Calculated properties

CaAuZn2Ge (I4mm, no. 107)
functional: r²SCAN
basal-plane ρe-ph at 300 K: 17.20 μΩ cm
ρph(300 K) along c: 8.632 μΩ cm
electron-phonon coupling strength λ: 0.368
electron mean free path at 300 K: 11.42 nm

BeZn5S3Te3 (P3m1)
functional: r²SCAN
remark: without LO-TO splitting
highest Γ-point phonon frequency: 567 cm-1

Ba2CuAgCd2S5 (Cm, no. 8), under biaxial strain of +2.25% in the (001) plane
functional: r2SCANh+SOC
computed Eg^dir: 1.877 eV
total energy per atom referenced to zero strain: 6.901 meV atom⁻¹
mean in-plane normal stress in the tension-positive convention: 2.006 GPa

BaCaAsBr (R-3m, no. 166), keeping the BaCaSbBr lattice
functional: DSH
computed energy gap: 3.07 eV

Sn4CdTe5 (I4/m)
functional: PBEsol
remark: without LO-TO splitting
highest Γ-point phonon frequency: 110 cm-1

CsRb3Sr2Ca2As4 (Fmm2, no. 42)
functional: optB88-vdW
atomic volume: 38.1 Å3/atom

HfNbBN (R3m, no. 160), keeping the HfNbCN lattice
functional: GAM
mean density of states in a window of roughly ±0.2 eV centred on EF: 0.356 states/eV per atom
average vF: 5.701 10⁵ m/s

Ge4S5Te3 (P3m1)
functional: rVV10
computed energy gap: 0.00 eV

TiRu2 (Fd-3m, no. 227)
functional: r²SCAN
ΔEf: -0.18 eV/atom

Pb2FeNbO6 (Fm-3m, no. 225)
functional: HSE06
remark: not the ground state; doubtful: two programs disagree under PBEsol
atomic volume: 12.7 Å3/atom

Mg2Zn3Se5 (R3m)
functional: PBEsol
ΔEf: -0.87 eV/atom

TaTiNbAu (P4mm, no. 99), keeping the HfTiNbAu lattice
functional: PBEsol
remark: without LO-TO splitting
highest Γ-point phonon frequency: 239 cm-1

3R-GaSe
functional: HSE06+D3
lattice parameter a: 3.760 Å
lattice constant c: 24.50 Å
theoretical density: 4.940 g/cm3
mean NN distance: 2.453 Å
shortest Se nearest-neighbour distance: 2.457 Å
longest Se bond length in the first coordination shell: 2.458 Å
measured: a = 3.755, c = 23.92 Å (γ); GaSe (hexagonal, P63/mmc): density 5.03 g/cm³

YZnGa (P63mc, no. 186), at a pressure of 8 GPa
functional: HSE12
remark: without LO-TO splitting
highest Γ-point phonon frequency: 244 cm-1

Sc2VAlN (P4/mmm, no. 123)
functional: r²SCAN
direction-averaged ρλ: 17.16 10⁻¹⁶ Ω m²
in-plane ρ0 × λ (⊥ c): 20.42 10⁻¹⁶ Ω m²
ρλ along the c-axis: 13.01 10⁻¹⁶ Ω m²

Hg2Cl3I (Pmm2, no. 25)
functional: HSE06+D3(BJ)
remark: doubtful: it relaxed to a cell whose proportions differ from the given one's by over 8%
Γ-point frequency of the computational cell's topmost phonon branch: 287.3 cm-1

HgIn2SeTe3 (P1, no. 1)
functional: r²SCAN
remark: without LO-TO splitting
highest Γ-point phonon frequency: 194 cm-1

W2RuAl (I4/mmm, no. 139)
functional: SevenNet-l3i5 (machine-learned potential)
atomic volume: 15.2 Å3/atom

CsK2Cl3 (P-3m1, no. 164)
functional: LDA
atomic volume: 31.5 Å3/atom

Ti6GeSi (P-6m2)
functional: HSE06
ΔEf: -0.46 eV/atom

Ca2Ga4SO7 (R3m)
functional: PBEsol
elastic modulus C13: 52.09 GPa
elastic modulus C33: 251.0 GPa
elastic modulus C44: 22.68 GPa
ν_VRH: 0.386
longitudinal sound speed in the polycrystalline material: 5.832 km s⁻¹
aggregate shear-wave velocity VS: 2.516 km s⁻¹

zircon LuVO4, +1% uniaxial strain parallel to [110]
functional: HSE06
computed Eg^dir: 4.483 eV
measured: unstrained LuVO4 (I41/amd): band gap 3.8 eV (single crystal)

K2HgBr2Cl2 (C2/m, no. 12)
functional: PBEsol
average electronic part of the relative permittivity: 3.435
static refractive index n(0) averaged over directions: 1.853

LuGaSe2 (R-3m, no. 166)
functional: PET-OMat-S (machine-learned potential)
atomic volume: 25.9 Å3/atom

Sr4As2O (I4mm)
functional: TM
ΔEf: -1.68 eV/atom

MgCd2ZnSO3 (Pm, no. 6)
functional: r2SCAN+rVV10
atomic volume: 15.6 Å3/atom

ScGaAl2N4 (P3m1, no. 156)
functional: HSE06+BSE
binding energy of the lowest Q = 0 exciton: 0.344 eV
excitation energy of the lowest-lying bright excitonic state: 3.921 eV
index of refraction n at a wavelength of 589 nm accounting for electron-hole attraction: 2.445

Rb3PSe4 (I-43m, no. 217)
functional: BEEF-vdW
atomic volume: 37.1 Å3/atom

CdIn2SiO6 (R3, no. 146)
functional: r²SCAN
remark: without LO-TO splitting
highest Γ-point phonon frequency: 703 cm-1

LaIrPt (Imma, no. 74)
functional: optB88-vdW
mean density of states in a window of roughly ±0.2 eV centred on EF: 0.684 states/eV per atom

LiCu2BiS4 (I-42m)
functional: SevenNet-0 (machine-learned potential)
softest optical mode frequency at q = 0 (negative if unstable): 54.13 cm-1

Pb7Si (P-43m, no. 215)
functional: HSE06
remark: doubtful: it includes the strain energy of another functional's geometry
ΔEf: 0.31 eV/atom